[r²SCAN] ZrHfO4 (Pc), vacancy-W pair (V_O–W_Hf), polar orthorhombic, layer-by-layer Hf/Zr ordering on (001), defect charge +2, O site (nearest neighbors: 2 Hf at 2.13–2.25 Å, 2 Zr at 2.13–2.26 Å) (remark: such values missed their lab check; the ground state's spin is unsure): initial-state ΔEB(O 1s), defective minus perfect crystal, for a single atom 2.0 Å from the defect centre (lower signed value of 2 site types there) = 0.59 eV, initial-state chemical shift of the oxygen 1s binding energy, referenced to the perfect lattice, for the atom with the higher value of 2 distinct kinds lying 2.0 Å from the centre of the defect = 0.90 eV, initial-state ΔBE(O 1s) vs. defect-free crystal (single atom at r = 2.1 Å from defect center) = 0.83 eV, initial-state ΔEB(O 1s), defective minus perfect crystal, for a single atom 2.6 Å from the defect centre (lower signed value of 2 site types there) = 0.81 eV, initial-state chemical shift of the oxygen 1s binding energy, referenced to the perfect lattice, for the atom with the higher value of 2 distinct kinds lying 2.6 Å from the centre of the defect = 1.42 eV, initial-state ΔBE(O 1s) vs. defect-free crystal (single atom at r = 2.9 Å from defect center) = 0.59 eV